DFT results

Crystal & System & Theory & Remark & Result \\
\hline
cleavage of the Si–O bond by NH3 in water for the Si(OSiH3)3-OH cluster model of SiO2 & 3 extra explicit H2O, [etchant] = 1 M, associative pathway & ωB97M-V/SMD//B3LYP-D4 & this method missed its lab check; the change with temperature is unreliable & ΔG‡(80 °C, largest rise from reactants or any earlier minimum) 149.1 kJ/mol; common logarithm of the transition-state theory (TST) rate per bond per second in 1 molar etchant at 80 °C -9.2 \\
oxidation of the Si-Ge bond of SiH(GeH3)2-GeH3, a molecular model of SiGe, by CH₃C(O)OOH with HF in aqueous solution & microsolvated by 3 additional waters, 1 M etchant with its components preassociated, oxidation in a single step & ωB97M-V/SMD//B3LYP-D4 & this method missed its lab check; the change with temperature is unreliable; ωB97M-V's barriers for Ge and SiGe are far above those from measured etch rates & ΔG‡(80 °C, largest rise from reactants or any earlier minimum) 131.6 kJ/mol; log10(k_Eyring/s⁻¹) per bond at 80 °C with 1 mol/L pre-associated etchant -6.6 \\
the aqueous cleavage of the Si-O bond of Si-OH at a corner of the cube Si8O12, whose other corners bear H (a cluster model of SiO2) by acid hydrolysis with H3O⁺ & 3 further explicit waters, etchant at 1 mol/L, associative path & ωB97M-V/SMD//B3LYP-D4 & this method missed its lab check; the change with temperature is unreliable; probably too high, as the hydronium must stay beside the bond & ΔG‡(80 °C, largest rise from reactants or any earlier minimum) 102.6 kJ/mol; common logarithm of the transition-state theory (TST) rate per bond per second in 1 molar etchant at 80 °C -2.3; ΔG‡(160 °C, largest rise from reactants or any earlier minimum) 118.3 kJ/mol; common logarithm of the transition-state theory (TST) rate per bond per second in 1 molar etchant at 160 °C -1.3 \\
the aqueous oxidation of the Si-Sb bond of SiH2(OH)-SbH2 (a cluster model of antimony-doped silicon) by H2O2 with F⁻ & 3 further explicit waters, etchant at 1 mol/L, its parts already together, multistep oxidation & ωB97M-V/SMD//B3LYP-D4 & this method missed its lab check; the change with temperature is unreliable & ΔG‡(80 °C, largest rise from reactants or any earlier minimum) 77.5 kJ/mol; log10(k_Eyring/s⁻¹) per bond at 80 °C with 1 mol/L pre-associated etchant 1.4 \\
aqueous-phase HF attack cleaving the B–O linkage of a B(OH)2-OSi(OH)3 cluster representing borosilicate glass & 2 extra explicit H2O, [etchant] = 1 M, associative pathway & ωB97M-V/SMD//B3LYP-D4 & this method missed its lab check; the change with temperature is unreliable & ΔG‡(80 °C, largest rise from reactants or any earlier minimum) 68.8 kJ/mol; common logarithm of the transition-state theory (TST) rate per bond per second in 1 molar etchant at 80 °C 2.7 \\
the aqueous cleavage of the Al-Sb bond of AlCl2(H2O)-SbH2 (a cluster model of AlSb) by H3PO4 & 3 further explicit waters, etchant at 1 mol/L, a path on which the metal first binds the new group & ωB97M-V/SMD//B3LYP-D4 & this method missed its lab check; the change with temperature is unreliable; the metal has fewer neighbors than in many solids, so may react far more easily than its film; the metal may hold too few waters; ωB97M-V's barriers on metals are below measured ones & ΔG‡(80 °C, largest rise from reactants or any earlier minimum) 37.2 kJ/mol; common logarithm of the transition-state theory (TST) rate per bond per second in 1 molar etchant at 80 °C 7.4; ΔG‡(160 °C, largest rise from reactants or any earlier minimum) 55.1 kJ/mol; common logarithm of the transition-state theory (TST) rate per bond per second in 1 molar etchant at 160 °C 6.3 \\
the aqueous oxidation of the Si-Si bond of SiF3-SiH2PH2 (a cluster model of phosphorus-doped silicon) by H2O2 & 3 further explicit waters, etchant at 1 mol/L, multistep oxidation & ωB97M-V/SMD//B3LYP-D4 & this method missed its lab check; the change with temperature is unreliable & ΔG‡(80 °C, largest rise from reactants or any earlier minimum) 71.4 kJ/mol; common logarithm of the transition-state theory (TST) rate per bond per second in 1 molar etchant at 80 °C 2.3 \\
aqueous oxidation of the Si-As bond of SiH2(OH)-AsH2 (a cluster model of arsenic-doped silicon) by peracetic acid with HF & 3 extra waters included explicitly, relative to the preassociated etchant at 1 M, multistep oxidation path & ωB97M-V/SMD//B3LYP-D4 & this method missed its lab check; the change with temperature is unreliable & ΔG‡(80 °C, largest rise from reactants or any earlier minimum) 98.8 kJ/mol; log10(k_Eyring/s⁻¹) per bond at 80 °C with 1 mol/L pre-associated etchant -1.7 \\
aqueous acid attack by H3O⁺ on cluster-modeled SiBN (SiF3-NHBH2) with hydrolytic Si-N bond rupture & 3 extra explicit H2O, [etchant] = 1 M, associative pathway & ωB97M-V/SMD//B3LYP-D4 & this method missed its lab check; the change with temperature is unreliable; probably too high, as the hydronium must stay beside the bond; ωB97M-V's Si-N barriers are far below those from measured etch rates & ΔG‡(80 °C, largest rise from reactants or any earlier minimum) 98.8 kJ/mol; common logarithm of the transition-state theory (TST) rate per bond per second in 1 molar etchant at 80 °C -1.7; ΔG‡(160 °C, largest rise from reactants or any earlier minimum) 113.7 kJ/mol; common logarithm of the transition-state theory (TST) rate per bond per second in 1 molar etchant at 160 °C -0.8 \\
cleavage of the Ti–O bond by H3PO4 in water for the Ti(OH)3-OTi(OH)3 cluster model of TiO2 & 2 extra explicit H2O, [etchant] = 1 M, incoming ligand coordinates to the metal first & ωB97M-V/SMD//B3LYP-D4 & this method missed its lab check; the change with temperature is unreliable; B3LYP-D4 and ωB97M-V disagree, so the saddle may be misplaced; the metal has fewer neighbors than in many solids, so may react far more easily than its film; the metal may hold too few waters; ωB97M-V's barriers on metals are below measured ones; forms with a further bridge, which can be much lower, were left out & largest free energy barrier at 80 °C measured from the reactants or any preceding on- or off-pathway minimum 54.8 kJ/mol; common logarithm of the transition-state theory (TST) rate per bond per second in 1 molar etchant at 80 °C 4.8; largest free energy barrier at 160 °C measured from the reactants or any preceding on- or off-pathway minimum 53.9 kJ/mol; common logarithm of the transition-state theory (TST) rate per bond per second in 1 molar etchant at 160 °C 6.5 \\
aqueous reaction Si(NH2)3-NHSi(OH)3 + HF + H3O⁺ (Si–N cleavage, silicon nitride cluster model) & 3 additional explicit water molecules, 1 M preassociated etchant, associative pathway & ωB97M-V/SMD//B3LYP-D4 & this method missed its lab check; the change with temperature is unreliable; probably overstates the barrier, as another protonated group would leave first; ωB97M-V's Si-N barriers are far below those from measured etch rates & ΔG‡(80 °C, largest rise from reactants or any earlier minimum) 57.9 kJ/mol; log10(k_Eyring/s⁻¹) per bond at 80 °C with 1 mol/L pre-associated etchant 4.3 \\
breaking of the germanium–silicon bond of Ge(SiH3)2(OH)-SiH3, a cluster mimicking SiGe, by the F⁻ anion with the NH4⁺ cation in water & direct reaction with 1 M pre-associated etchant without forming an adduct, 3 extra explicit solvent waters & ωB97M-V/SMD//B3LYP-D4 & this method missed its lab check; the change with temperature is unreliable; rough, as its top isn't a saddle; ωB97M-V's barriers for Ge and SiGe are far above those from measured etch rates & ΔG‡(80 °C, largest rise from reactants or any earlier minimum) 154.2 kJ/mol; log10(k_Eyring/s⁻¹) per bond at 80 °C with 1 mol/L pre-associated etchant -9.9 \\
hydrolysis of the Si–N bond in the SiCN cluster model SiF3-N(CH3)2 by H2O in aqueous solution & extra explicit H2O: 3, medium: pure water, mechanism: associative & ωB97M-V/SMD//B3LYP-D4 & this method missed its lab check; the change with temperature is unreliable; ωB97M-V's Si-N barriers are far below those from measured etch rates & ΔG‡(80 °C, largest rise from reactants or any earlier minimum) 46.9 kJ/mol; base-10 logarithm of the per-bond Eyring rate (s⁻¹) in neat water at 80 °C 5.9; ΔG‡(160 °C, largest rise from reactants or any earlier minimum) 58.8 kJ/mol; base-10 logarithm of the per-bond Eyring rate (s⁻¹) in neat water at 160 °C 5.9 \\
aqueous cleavage of the Si-H bond of SiH3-H by HF2⁻ with NH4⁺ & 3 additional explicit water molecules, 1 M preassociated etchant, associative pathway & ωB97M-V/SMD//B3LYP-D4 & this method missed its lab check; the change with temperature is unreliable & ΔG‡(80 °C, largest rise from reactants or any earlier minimum) 79.4 kJ/mol; log10(k_Eyring/s⁻¹) per bond at 80 °C with 1 mol/L pre-associated etchant 1.1 \\
Ta–N bond cleavage in TaO(OH)2-NHTaO(OH)2 (a cluster model of an oxidized tantalum nitride surface) by OH⁻ in aqueous solution & extra explicit H2O: 3, etchant: 1 mol/L, reaction type: hydrolysis & ωB97M-V/SMD//B3LYP-D4 & this method missed its lab check; the change with temperature is unreliable; the metal has fewer neighbors than in many solids, so may react far more easily than its film; the metal may hold too few waters; ωB97M-V's barriers on metals are below measured ones; forms with a further bridge, which can be much lower, were left out & ΔG‡(80 °C, largest rise from reactants or any earlier minimum) 41.9 kJ/mol; common logarithm of the transition-state theory (TST) rate per bond per second in 1 molar etchant at 80 °C 6.7 \\
wet-chemical Ge-Si bond oxidation in SiGe (GeH2(OH)-SiH3 cluster) by aqueous H2O2 containing HF & 3 extra waters included explicitly, relative to the preassociated etchant at 1 M, multistep oxidation path & ωB97M-V/SMD//B3LYP-D4 & this method missed its lab check; the change with temperature is unreliable; ωB97M-V's barriers for Ge and SiGe are far above those from measured etch rates & ΔG‡(80 °C, largest rise from reactants or any earlier minimum) 87.3 kJ/mol; log10(k_Eyring/s⁻¹) per bond at 80 °C with 1 mol/L pre-associated etchant 0.0 \\
cleavage of the Mo–O bond by HF in water for the MoO2(OH)-OMoO2OH cluster model of MoO3 & 2 extra explicit H2O, [etchant] = 1 M, incoming ligand coordinates to the metal first & ωB97M-V/SMD//B3LYP-D4 & this method missed its lab check; the change with temperature is unreliable; the metal has fewer neighbors than in many solids, so may react far more easily than its film; the metal may hold too few waters; ωB97M-V's barriers on metals are below measured ones; forms with a further bridge, which can be much lower, were left out & ΔG‡(80 °C, largest rise from reactants or any earlier minimum) 46.3 kJ/mol; common logarithm of the transition-state theory (TST) rate per bond per second in 1 molar etchant at 80 °C 6.0 \\
cleavage of the Cd–S bond by H3PO4 in water for the Cd(OH)(H2O)2-SH cluster model of CdS & 3 more waters included explicitly, 1 mol dm⁻³ etchant, proceeds directly with no adduct & ωB97M-V/SMD//B3LYP-D4 & this method missed its lab check; the change with temperature is unreliable; the metal has fewer neighbors than in many solids, so may react far more easily than its film; the metal may hold too few waters; ωB97M-V's barriers on metals are below measured ones & largest free energy barrier at 80 °C measured from the reactants or any preceding on- or off-pathway minimum 47.4 kJ/mol; common logarithm of the transition-state theory (TST) rate per bond per second in 1 molar etchant at 80 °C 5.9; largest free energy barrier at 160 °C measured from the reactants or any preceding on- or off-pathway minimum 46.0 kJ/mol; common logarithm of the transition-state theory (TST) rate per bond per second in 1 molar etchant at 160 °C 7.4 \\
the aqueous cleavage of the Sc-N bond of ScCl2(H2O)-NHSc(OH)2(H2O) (a cluster model of ScN) by acid hydrolysis with H3O⁺ & 3 further explicit waters, etchant at 1 mol/L, hydrolysis & ωB97M-V/SMD//B3LYP-D4 & this method missed its lab check; the change with temperature is unreliable; the metal has fewer neighbors than in many solids, so may react far more easily than its film; the metal may hold too few waters; ωB97M-V's barriers on metals are below measured ones; forms with a further bridge, which can be much lower, were left out & ΔG‡(80 °C, largest rise from reactants or any earlier minimum) 68.8 kJ/mol; common logarithm of the transition-state theory (TST) rate per bond per second in 1 molar etchant at 80 °C 2.7; ΔG‡(160 °C, largest rise from reactants or any earlier minimum) 71.3 kJ/mol; common logarithm of the transition-state theory (TST) rate per bond per second in 1 molar etchant at 160 °C 4.4 \\
Si–C bond-breaking reaction of SiF3-CH2Si(OH)3 (a cluster modeling SiC or SiCO) with HF2⁻ in water & 3 extra explicit H2O, [etchant] = 1 M, associative pathway & ωB97M-V/SMD//B3LYP-D4 & this method missed its lab check; the change with temperature is unreliable & ΔG‡(80 °C, largest rise from reactants or any earlier minimum) 105.6 kJ/mol; common logarithm of the transition-state theory (TST) rate per bond per second in 1 molar etchant at 80 °C -2.8 \\
Si–Si bond scission by HF2⁻ in water for the silicon model cluster Si(SiH3)(OH)2–SiH3 & no further explicit waters, etchant at 1 mol/L, associative path & ωB97M-V/SMD//B3LYP-D4 & this method missed its lab check; the change with temperature is unreliable; with so few waters the barrier may be far off & ΔG‡(80 °C, largest rise from reactants or any earlier minimum) 35.7 kJ/mol; common logarithm of the transition-state theory (TST) rate per bond per second in 1 molar etchant at 80 °C 7.6 \\
H3O⁺-assisted cleavage of the Hf–O bond by HF in water for the Hf(OH)F2-OHf(OH)3 cluster model of HfO2 & microsolvated by 3 additional H2O, c(preassociated etchant) = 1 mol/L, entering ligand first adds to the metal center & ωB97M-V/SMD//B3LYP-D4 & this method missed its lab check; the change with temperature is unreliable; the metal has fewer neighbors than in many solids, so may react far more easily than its film; the metal may hold too few waters; ωB97M-V's barriers on metals are below measured ones; forms with a further bridge, which can be much lower, were left out & ΔG‡(80 °C, largest rise from reactants or any earlier minimum) 56.9 kJ/mol; log10(k_Eyring/s⁻¹) per bond at 80 °C with 1 mol/L pre-associated etchant 4.5 \\
NH2O⁻ attack on a Ge(OH)3-SiH3 cluster representing SiGe with Ge–Si bond rupture in aqueous medium & 3 extra explicit H2O, [etchant] = 1 M, associative pathway & ωB97M-V/SMD//B3LYP-D4 & this method missed its lab check; the change with temperature is unreliable; B3LYP-D4 and ωB97M-V disagree, so the saddle may be misplaced; ωB97M-V's barriers for Ge and SiGe are far above those from measured etch rates & ΔG‡(80 °C, largest rise from reactants or any earlier minimum) 100.7 kJ/mol; common logarithm of the transition-state theory (TST) rate per bond per second in 1 molar etchant at 80 °C -2.0 \\
the aqueous cleavage of the Nb-N bond of NbO(OH)2-NHNbO(OH)2 (a cluster model of the oxidised surface of a nitride of Nb) by OH⁻ & 3 further explicit waters, etchant at 1 mol/L, hydrolysis & ωB97M-V/SMD//B3LYP-D4 & this method missed its lab check; the change with temperature is unreliable; the metal has fewer neighbors than in many solids, so may react far more easily than its film; the metal may hold too few waters; ωB97M-V's barriers on metals are below measured ones; forms with a further bridge, which can be much lower, were left out & ΔG‡(80 °C, largest rise from reactants or any earlier minimum) 25.0 kJ/mol; common logarithm of the transition-state theory (TST) rate per bond per second in 1 molar etchant at 80 °C 9.2 \\